At the r2SCAN level, R-Nb₂O₅ shows a cell length a of 12.90 Å, a length of lattice vector b of 3.825 Å and a lattice parameter c of 3.982 Å. According to r2SCAN, TiVC₂ in P6₃/mmc has a cell length a of 2.994 Å, a lattice parameter c of 9.764 Å, a density of 5.381 g cm⁻³, an average nearest-neighbor distance of 2.104 Å and a shortest interatomic distance d_min of 2.092 Å. According to r²SCAN+rVV10, a Cr atom occupying a W lattice site (Cr_{W}) (next to 6 Te) in W₂STe₃ in P-3m1 (1 in 12) has a cell length a of 3.435 Å, a lattice parameter c of 27.59 Å, an average distance from the impurity site to the 6 nearest atoms of 2.627 Å and an atomic volume change ΔΩ/Ω0 of -0.486 %. At the r2SCAN level, a Ga atom occupying an In lattice site (Ga_{In}) (next to 3 As and 1 Sb) in InAl₂As₂Sb in Pm (1 in 4) shows a cell length a of 7.287 Å, a length of lattice vector b of 4.200 Å, a lattice parameter c of 10.28 Å, an average distance from the impurity site to the 4 nearest atoms of 2.519 Å and an atomic volume change ΔΩ/Ω0 of -1.870 %. At the r2SCAN level, FePt4PdP in P4/mmm (remark: not the ground state) shows a cell length a of 3.906 Å and a lattice parameter c of 6.841 Å. According to r2SCAN, Hf substituting for Ru in RuO2 in Pa-3 (1 in 8) has a cell length a of 4.885 Å, an average distance from the impurity site to the 6 nearest atoms of 2.083 Å and an atomic volume change ΔΩ/Ω0 of 2.940 %. According to r2SCAN, an As atom occupying a Ti lattice site (As_{Ti}) (next to 10 Pd and 4 Ti) in Ti₃Pd₅ in P4/mmm (1 in 12) has a cell length a of 3.270 Å, a lattice parameter c of 11.52 Å, an average distance from the impurity site to the 14 nearest atoms of 2.906 Å and an atomic volume change ΔΩ/Ω0 of -0.044 %. According to HSE06, Cl substituting for S (site 1 of 4) in YInGeS4 in P21 (1 in 16) has a cell length a of 6.587 Å, a length of lattice vector b of 6.736 Å, a lattice parameter c of 8.759 Å, a mean distance between the dopant and the closest atom of 2.720 Å and an atomic volume change ΔΩ/Ω0 of 1.922 %. According to r2SCAN, TiV₆Mo₅ in Cmmm has a cell length a of 4.321 Å, a length of lattice vector b of 13.04 Å, a lattice parameter c of 6.126 Å, a density of 8.015 g cm⁻³, an average nearest-neighbor distance of 2.633 Å and a shortest interatomic distance d_min of 2.623 Å. At the r2SCAN level, a N atom occupying a C lattice site (N_{C}) (site 5 of 6) in Ta₂TiSi₃C₆ in P3m1 (1 in 18) shows a cell length a of 3.197 Å, a lattice parameter c of 16.27 Å, an average distance from the impurity site to the 4 nearest atoms of 1.983 Å and an atomic volume change ΔΩ/Ω0 of -0.512 %. At the r²SCAN+D3(BJ) level, TiS₅ in Cmcm shows a cell length a of 3.344 Å, a length of lattice vector b of 12.77 Å, a lattice parameter c of 11.31 Å, a density of 2.862 g cm⁻³, an average nearest-neighbor distance of 2.249 Å and an average interlayer spacing of 6.386 Å. According to r2SCAN, Hf₂CrSi₂ in P4/mbm has a cell length a of 6.460 Å and a lattice parameter c of 3.810 Å.